Formula & Symmetry & Case & Method & Remark & Result \\
\hline
Ba2IrO6 & Fm-3m & neutral Ba interstitial, 72-atom cell & BEEF-vdW & - & density of states within about 0.4 eV of the Fermi level 0.660 states/eV per atom \\
Zn2Ge3O8 & C2/m & - & HISS & - & calculated smallest direct gap 5.377 eV \\
La8Zn & I4/mmm & - & r²SCAN & - & calculated band gap 0.00 eV \\
PdAu2Sn4(010) slab & C2/m & 6.3 Å thick & HSE12s & doubtful: it includes the strain energy of another functional's geometry & surface energy 0.75 J/m² \\
Sr2ZrGeO6 & Fm-3m & substitutional tin on the germanium site, 1/4 substitution & r²SCAN & doubtful & substitution energy 0.78 eV \\
Zr2ZnN & P63/mmc & substitutional boron on the nitrogen site, x_B = 5.56% & r²SCAN & - & lattice constant a 3.285 Å; lattice constant c 14.03 Å; mean distance from the doped site to its 6 nearest neighbours 2.324 Å; change in volume per atom 0.582 % \\
TiTaNb3 & P-1 & neutral titanium-on-niobium antisite defect (next to 4 Nb, 2 Ta and 2 Ti), 30-atom cell, μi = μi(pure element) & PBEsol & - & defect formation energy 0.13 eV \\
V2WMoTe8 & P3m1 & neutral tellurium vacancy defect (site 7 of 8), supercell size: 48 atoms & rVV10 & doubtful: the moment doesn't fit the electron count, so bands are partly filled on this k-mesh & net spin moment of the cell 5.078 μB; largest spin moment on one atom 1.206 μB \\
AgHg2AlS4(100) slab & I-42m & 14.4 Å thick & HSE06 & - & calculated band gap 2.01 eV \\
PtTiAl3 & P3m1 & - & r²SCAN & - & volume 17.2 Å³ per atom \\
V5Cr(10-10) slab & P63/mmc & 4.3 Å thick & PBEsol & - & calculated band gap 0.00 eV \\
Zr2TaSe6 & P-1 & Br substituting for Se (next to 2 Ta and 1 Zr), 1 in 24 & HSE06+D3(BJ) & doubtful: it includes the strain energy of another functional's geometry & substitution energy -0.58 eV \\
Sn3Si5CGe7 & Cm & neutral Ge vacancy (site 1 of 7), 48-atom cell, from the pure elements & rSCAN & doubtful: it includes the strain energy of another functional's geometry & defect formation energy 1.33 eV \\
orthorhombic PtSi & - & substitutional bismuth on the platinum site, 1/16 substitution & r2SCAN+SOC & - & density of states within about 0.4 eV of the Fermi level 0.307 states/eV per atom \\
4Ha-TaSe2 & - & substitutional gallium on the tantalum site (site 1 of 3), x_Ga = 6.25% & optB88-vdW & - & density of states within about 0.4 eV of the Fermi level 0.629 states/eV per atom \\
Ti5In4Ga & P4/mmm & - & HSE06 & - & density of states within about 0.2 eV of the Fermi level 0.464 states/eV per atom \\
Cr4AlGeC2(11-20) slab & P-6m2 & 5.7 Å thick & PBEsol & - & surface energy 2.66 J/m² \\
AuAg(0001) slab & P-3m1 & 9.5 Å thick & HSE06 & doubtful & work function 4.91 eV \\
Cd3Hg3S5Se & P1 & neutral S interstitial, 36-atom cell & r²SCAN & - & largest shift of a host atom 0.946 Å \\
ordered Ba0.8Sr0.2Au & P4/mmm & substitutional cadmium on the gold site (site 1 of 3), x_Cd = 20% & LDA & - & density of states within about 0.4 eV of the Fermi level 0.762 states/eV per atom \\
V2MoGe6 & C222 & - & PBEsol & - & energy of formation -0.25 eV per atom \\
TiSn2PtSe8 & P1 & neutral titanium-on-tin antisite defect (site 1 of 2), supercell size: 24 atoms & HSE06 & - & density of states within about 0.4 eV of the Fermi level 0.168 states/eV per atom \\
InGa2AsSb2 & Cm & (010) surface, 4.3 Å film & GAM & - & calculated smallest direct gap 1.441 eV \\
ZrNb2C3(010) slab & Immm & 6.8 Å thick & PBEsol & - & density of states within about 0.2 eV of the Fermi level 0.254 states/eV per atom \\